Q: What does r²SCAN0 give for neutral Cu_i in Fe2P2O7 [P21/c, monoclinic] (44-atom simulation cell)?
A: The calculated ε(lowest unoccupied) − ε(highest occupied) is 2.523 eV, the cell spin magnetic moment is 31 μB and the largest atomic spin magnetic moment is 3.630 μB.